Cd$_{7}$Ge (P4/mmm) | PET-OMat-S (machine-learned potential) | lowest optical phonon frequency at Γ (imaginary shown as negative) 22.17 1/cm
Pt2Ni2GeSi (Cm) | SevenNet-l3i5 (machine-learned potential) (remark: doubtful: it relaxed to a cell whose proportions differ from the given one's by over 8%) | lowest optical phonon frequency at Γ (imaginary shown as negative) 34.90 1/cm
WVGeSi$_{3}$ (Cm) | PET-MAD-S 1.6 (machine-learned potential) | lowest optical phonon frequency at Γ (imaginary shown as negative) 173.1 1/cm
InS, 2D slab | DFT-PBEsol | lowest optical phonon frequency at Γ (imaginary shown as negative) 42.59 1/cm
In$_{3}$Ga$_{2}$AlP$_{6}$ (P3m1) | DFT-PBEsol | lowest optical phonon frequency at Γ (imaginary shown as negative) 36.87 1/cm
C, 2D slab | DFT-r2SCAN | lowest optical phonon frequency at Γ (imaginary shown as negative) 888.8 1/cm
Ba2LaSbO6 (R-3), +1% biaxial strain in the (0001) plane | PET-OMat-S (machine-learned potential) | lowest optical phonon frequency at Γ (imaginary shown as negative) 50.08 1/cm
Li2AgSb (Cmcm), +0.8% biaxial strain in the (001) plane | DFT-PBE | lowest optical phonon frequency at Γ (imaginary shown as negative) 26.35 1/cm